First-principles data

According to RPBE, MeNH2 adsorbed on bare Co(0001) (adsorbed as the whole molecule, 1.19 per square nanometre) has a shortest bond from adsorbate N to surface Co of 2.18 Å.